| crystal | space group | case | functional | remark | result |
|---|---|---|---|---|---|
| monoclinic hafnium(IV) oxide | P21/c | oxygen vacancy, ground-state structure at each charge state q | DFT-HSE06 | not checked against measurements | lowest eigenvalue of the elastic dipole tensor in charge state 0 (positive for lattice expansion) -2.5 eV; second-largest principal component of the elastic dipole tensor for charge state 0 (positive if the defect expands the lattice) -1.4 eV; largest principal value of the elastic dipole tensor in charge state 0 (positive for lattice expansion) -1.0 eV |
| hexagonal gallium mononitride | - | gallium self-interstitial, ground-state structure at each charge state q | DFT-HSE06 | not checked against measurements | min eig(P_ij), elastic dipole tensor, q = +3, E_F − E_VBM = 0 (positive for expansion) 13.3 eV; intermediate principal double-force moment of the defect (elastic dipole, positive = expansive), charge +3, Fermi level at the top of the valence band 21.7 eV; largest elastic dipole eigenvalue at charge +3, Fermi energy at the valence-band maximum (positive if the lattice expands) 21.7 eV |
| zincblende Si0.5Ge0.5 | - | gold interstitial, ordered alloy, at the energy minimum of the migration path | DFT-PBEsol | a rival form or path lies close; not checked against measurements | min eig(P_ij), elastic dipole tensor, q = +1, E_F − E_VBM = 0 (positive for expansion) 8.1 eV; intermediate principal double-force moment of the defect (elastic dipole, positive = expansive), charge +1, Fermi level at the top of the valence band 11.1 eV; largest elastic dipole eigenvalue at charge +1, Fermi energy at the valence-band maximum (positive if the lattice expands) 11.1 eV |
| zincblende gallium monoarsenide | - | gallium vacancy, ground-state structure at each charge state q | DFT-HSE06 | - | min eig(P_ij), elastic dipole tensor, q = -2, E_F − E_VBM = 0 (positive for expansion) -9.7 eV; intermediate principal double-force moment of the defect (elastic dipole, positive = expansive), charge -2, Fermi level at the top of the valence band -4.0 eV; largest elastic dipole eigenvalue at charge -2, Fermi energy at the valence-band maximum (positive if the lattice expands) -4.0 eV |
| 4H-carborundum | - | sulfur interstitial, in the most stable geometry along its diffusion pathway | DFT-PBEsol | a rival form or path lies close; not checked against measurements | lowest eigenvalue of the elastic dipole tensor in charge state 0 (positive for lattice expansion) 10.8 eV; second-largest principal component of the elastic dipole tensor for charge state 0 (positive if the defect expands the lattice) 21.3 eV; largest principal value of the elastic dipole tensor in charge state 0 (positive for lattice expansion) 40.8 eV |
| BN | F-43m | C on B's site, in its lowest form at each charge | DFT-r2SCAN | not checked against measurements | min eig(P_ij), elastic dipole tensor, q = -1, E_F − E_VBM = 0 (positive for expansion) -0.6 eV; intermediate principal double-force moment of the defect (elastic dipole, positive = expansive), charge -1, Fermi level at the top of the valence band 6.9 eV; largest elastic dipole eigenvalue at charge -1, Fermi energy at the valence-band maximum (positive if the lattice expands) 20.0 eV |
| rutile GeO2 | P42/mnm | Ni on Ge's site, in its lowest form at each charge | DD-r²SCAN | the supercell may bias an open shell's anisotropy; not checked against measurements | min eig(P_ij), elastic dipole tensor, q = -1, E_F − E_VBM = 0 (positive for expansion) -0.2 eV; intermediate principal double-force moment of the defect (elastic dipole, positive = expansive), charge -1, Fermi level at the top of the valence band 0.1 eV; largest elastic dipole eigenvalue at charge -1, Fermi energy at the valence-band maximum (positive if the lattice expands) 9.7 eV |
| HfZrO4 | Pc | Ta on Hf's site, an ordered alloy, in its lowest form at each charge | DFT-r2SCAN | not checked against measurements | min eig(P_ij), elastic dipole tensor, q = +1, E_F − E_VBM = 0 (positive for expansion) -7.0 eV; intermediate principal double-force moment of the defect (elastic dipole, positive = expansive), charge +1, Fermi level at the top of the valence band -5.2 eV; largest elastic dipole eigenvalue at charge +1, Fermi energy at the valence-band maximum (positive if the lattice expands) -1.6 eV |
| CuAu-type In0.5Ga0.5As | - | copper-on-gallium substitution, ordered alloy, lowest-energy configuration for each charge state | DFT-r2SCAN | not checked against measurements | min eig(P_ij), elastic dipole tensor, q = -1, E_F − E_VBM = 0 (positive for expansion) -3.6 eV; intermediate principal double-force moment of the defect (elastic dipole, positive = expansive), charge -1, Fermi level at the top of the valence band -2.0 eV; largest elastic dipole eigenvalue at charge -1, Fermi energy at the valence-band maximum (positive if the lattice expands) -2.0 eV |
| wurtzite aluminium nitride | P63mc | complex of an oxygen-on-nitrogen substitution and a nitrogen vacancy, in the most stable geometry along its diffusion pathway | DFT-PBEsol | the pair may not be bound; a rival form or path lies close; not checked against measurements | min eig(P_ij), elastic dipole tensor, q = +2, E_F − E_VBM = 0 (positive for expansion) -7.3 eV; intermediate principal double-force moment of the defect (elastic dipole, positive = expansive), charge +2, Fermi level at the top of the valence band -7.0 eV; largest elastic dipole eigenvalue at charge +2, Fermi energy at the valence-band maximum (positive if the lattice expands) 9.8 eV |
| corundum (aluminum(III) oxide) | - | aluminum self-interstitial, ground-state structure at each charge state q | DFT-HSE06 | not checked against measurements | min eig(P_ij), elastic dipole tensor, q = +3, E_F − E_VBM = 0 (positive for expansion) 5.2 eV; intermediate principal double-force moment of the defect (elastic dipole, positive = expansive), charge +3, Fermi level at the top of the valence band 5.2 eV; largest elastic dipole eigenvalue at charge +3, Fermi energy at the valence-band maximum (positive if the lattice expands) 49.4 eV |
| sinoite (disilicon dinitride oxide) | - | tin-on-silicon substitution, ground-state structure at each charge state q | DD-r²SCAN | a doubtful state; not checked against measurements | min eig(P_ij), elastic dipole tensor, q = -2, E_F − E_VBM = 0 (positive for expansion) 9.4 eV; intermediate principal double-force moment of the defect (elastic dipole, positive = expansive), charge -2, Fermi level at the top of the valence band 17.8 eV; largest elastic dipole eigenvalue at charge -2, Fermi energy at the valence-band maximum (positive if the lattice expands) 23.0 eV |
| rhombohedral lanthanum aluminium oxide | - | silicon-on-aluminum substitution, ground-state structure at each charge state q | DFT-r2SCAN | rough, as the host's stress is far from linear; not checked against measurements | min eig(P_ij), elastic dipole tensor, q = +1, E_F − E_VBM = 0 (positive for expansion) -5.8 eV; intermediate principal double-force moment of the defect (elastic dipole, positive = expansive), charge +1, Fermi level at the top of the valence band -5.8 eV; largest elastic dipole eigenvalue at charge +1, Fermi energy at the valence-band maximum (positive if the lattice expands) -5.0 eV |
| A-lanthanum sesquioxide | - | complex of a silicon-on-lanthanum substitution and an oxygen vacancy, ground-state structure at each charge state q | DFT-r2SCAN | not checked against measurements | min eig(P_ij), elastic dipole tensor, q = +1, E_F − E_VBM = 0 (positive for expansion) -10.7 eV; intermediate principal double-force moment of the defect (elastic dipole, positive = expansive), charge +1, Fermi level at the top of the valence band -9.2 eV; largest elastic dipole eigenvalue at charge +1, Fermi energy at the valence-band maximum (positive if the lattice expands) 4.7 eV |
| monoclinic zirconium(IV) oxide | - | barium-on-zirconium substitution, ground-state structure at each charge state q | DD-r²SCAN | not checked against measurements | min eig(P_ij), elastic dipole tensor, q = -2, E_F − E_VBM = 0 (positive for expansion) 13.5 eV; intermediate principal double-force moment of the defect (elastic dipole, positive = expansive), charge -2, Fermi level at the top of the valence band 26.6 eV; largest elastic dipole eigenvalue at charge -2, Fermi energy at the valence-band maximum (positive if the lattice expands) 36.3 eV |
| wurtzite zinc monoxide | P63mc | complex of a copper-on-zinc substitution and the hydrogen interstitial, ground-state structure at each charge state q | DFT-HSE06 | not checked against measurements | lowest eigenvalue of the elastic dipole tensor in charge state 0 (positive for lattice expansion) 4.1 eV; second-largest principal component of the elastic dipole tensor for charge state 0 (positive if the defect expands the lattice) 6.7 eV; largest principal value of the elastic dipole tensor in charge state 0 (positive for lattice expansion) 7.9 eV |